Computed values

When an inhibitor layer of (dimethylamino)dimethyl(octyl)silane (bound by SiMe2(nOct)(NMe2) + H* → SiC10H23* + C2H7N) on amorphous Al2O3 with 7.2 OH per nm² (1.11 nm² cell) is calculated with rev-vdW-DF2//r2SCAN+rVV10 (remark: r2SCAN+rVV10 missed its lab check on layers' densities and losses; one patch of a glass that a learned potential made; the slab has a lower form), the saturation coverage (until sites run out or further molecules gain over 0.8 eV less than the first) is 2.7 molecules per nm².

When an inhibitor layer of 1,2-ethanedithiol (bound by ethanedithiol → C2H5S2* + ½ H2) on clean (100)-oriented TiN surface (1.78 nm² surface unit cell) is calculated with RPBE//r2SCAN+rVV10 (remark: r2SCAN+rVV10 missed its lab check on layers' densities and losses), the saturation coverage (until sites run out or further molecules gain over 0.9 eV less than the first) is 2.8 molecules per nm².

When an inhibitor layer of benzoic acid (bound by PhCOOH + NH2* → C7H5O2* + NH3) on a-Si$_3$N$_4$ with 4.3 NH$_2$/nm² and 4.3 NH/nm² (1.16 nm² surface unit cell) is calculated with HSE06-D3(BJ)//r2SCAN+rVV10 (remark: r2SCAN+rVV10 missed its lab check on layers' densities and losses; one patch of a glass that a learned potential made; the slab has a lower form), the saturation coverage (until sites run out or further molecules gain over 0.6 eV less than the first) is 4.3 molecules per nm².

When an inhibitor layer of CF3COOH (bound by CF3COOH + OH* → C2O2F3* + H2O) on amorphous HfO$_2$ surface with an OH density of 6.7 nm⁻² (1.19 nm² surface unit cell) is calculated with optB88-vdW//r2SCAN+rVV10 (remark: r2SCAN+rVV10 missed its lab check on layers' densities and losses; one patch of a glass that a learned potential made), the saturation coverage (until sites run out or further molecules gain over 1.0 eV less than the first) is 4.2 molecules per nm².

When an inhibitor layer of 1-octanethiol (bound by OctSH → C8H17S* + ½ H2) on bare Cu(111) surface (1.48 nm² surface unit cell) is calculated with rev-vdW-DF2//r2SCAN+rVV10 (remark: r2SCAN+rVV10 missed its lab check on layers' densities and losses), the saturation coverage (until sites run out or further molecules gain over 1.4 eV less than the first) is 6.1 molecules per nm².

When an inhibitor layer of isopropanol (bound by iPrOH → C3H7O* + H*, opening a bond of the surface) on amorphous SiO$_2$ surface with an OH density of 4.1 nm⁻² (1.45 nm² surface unit cell) is calculated with rev-vdW-DF2//r2SCAN+rVV10 (remark: r2SCAN+rVV10 missed its lab check on layers' densities and losses; one more molecule would fit; one patch of a glass that a learned potential made; sensitive to the site; the slab has a lower form; this layer may not form), the saturation coverage (until sites run out or further molecules gain over 0.7 eV less than the first) is 1.4 molecules per nm².

We ran HSE06-D3(BJ)//r2SCAN+rVV10 on an inhibitor layer of trimethoxy(propyl)silane (bound by Si(nPr)(OMe)3 + H* → SiC5H13O2* + CH4O) on OH-covered Cu$_2$O(100) (5.6 bridging OH per nm²), a model for native Cu oxide (1.43 nm² surface unit cell) (remark: r2SCAN+rVV10 missed its lab check on layers' densities and losses; this layer may not form) and found that its saturation coverage (until sites run out or further molecules gain over 0.5 eV less than the first) is 2.1 molecules per nm².

We ran optB88-vdW//r2SCAN+rVV10 on an inhibitor layer of N,N-dimethylaniline (bound by PhNMe2 → C8H10N* + ½ H2) on bare Ru(0001) surface (1.57 nm² surface unit cell) (remark: r2SCAN+rVV10 missed its lab check on layers' densities and losses) and found that its saturation coverage (until sites run out or further molecules gain over 2.0 eV less than the first) is 1.9 molecules per nm².

We ran r2SCAN+rVV10 on an inhibitor layer of aniline (bound by aniline → aniline*) on bare Ir(111) surface (1.59 nm² surface unit cell) (remark: this method missed its lab check on layers' densities and losses; one more molecule would fit) and found that its saturation coverage (until sites run out or further molecules gain over 1.1 eV less than the first) is 1.3 molecules per nm².

When an inhibitor layer of hexamethyldisilazane (bound by SiMe3(NHSiMe3) → Si2C6H18N* + ½ H2) on bare W(110) (1.48 nm² cell) is calculated with RPBE//r2SCAN+rVV10 (remark: r2SCAN+rVV10 missed its lab check on layers' densities and losses; a molecule has in effect broken), the saturation coverage (until sites run out or further molecules gain over 0.9 eV less than the first) is 2.7 molecules per nm².

When an inhibitor layer of acetic acid (bound by AcOH → C2H3O2* + ½ H2) on bare Co(0001) surface (1.47 nm² surface unit cell) is calculated with r2SCAN+rVV10 (remark: this method missed its lab check on layers' densities and losses), the saturation coverage (until sites run out or further molecules gain over 0.9 eV less than the first) is 6.8 molecules per nm².

When an inhibitor layer of butyltrihydroxysilane (bound by Si(nBu)(OH)3 → SiC4H11O3* + ½ H2) on bare Mo(110) surface (1.54 nm² surface unit cell) is calculated with optB88-vdW//r2SCAN+rVV10 (remark: r2SCAN+rVV10 missed its lab check on layers' densities and losses; its electronic state is in doubt), the saturation coverage (until sites run out or further molecules gain over 1.7 eV less than the first) is 5.2 molecules per nm².

We ran rev-vdW-DF2//r2SCAN+rVV10 on an inhibitor layer of (dimethylamino)trimethylsilane (bound by SiMe3(NMe2) + H* → SiC3H9* + C2H7N) on amorphous TiO$_2$ surface with an OH density of 4.1 nm⁻² (1.46 nm² surface unit cell) (remark: r2SCAN+rVV10 missed its lab check on layers' densities and losses; one patch of a glass that a learned potential made) and found that its saturation coverage (until sites run out or further molecules gain over 0.7 eV less than the first) is 3.4 molecules per nm².

When an inhibitor layer of bis(dimethylamino)dimethylsilane (bound by SiMe2(NMe2)2 + H* → SiC4H12N* + C2H7N) on hydroxylated monoclinic ZrO2(-111), with 4.5 bridging OH per nm² (1.33 nm² cell) is calculated with optB88-vdW//r2SCAN+rVV10 (remark: r2SCAN+rVV10 missed its lab check on layers' densities and losses), the saturation coverage (until sites run out or further molecules gain over 0.5 eV less than the first) is 2.3 molecules per nm².